Compound & Space group & Case & Functional & Remark & Result \\
\hline
SiH$_{4}$ on I-precovered Mo(110) (6.2 I/nm²) & - & 1.12 nm² cell & optB88-vdW//rev-vdW-DF2 & the same calculation in rev-vdW-DF2 missed its lab check on clean surfaces; the layer rearranges into a higher form than its reference, and a lower one may exist; it may split as it lands & adsorption energy (negative if bound) -0.19 eV \\
Ru & P6$_{3}$/mmc, #194 & brittle cleavage along a (0001) sheet of Mo solutes occupying Ru lattice sites, 3.95 Mo per nm² or 1 per 4 primitive cells of the plane, neutral cell, cut between atomic planes 2.13 Å apart & r2SCAN+rVV10 on r2SCAN geometries & the same calculation in r2SCAN missed its lab check & change in the relaxed work of separation per Mo atom (its segregation energy from the crystal to the new surface, negative if it embrittles) 0.05 eV; relative change in the relaxed work of separation (from the pure crystal's) 0.5 % \\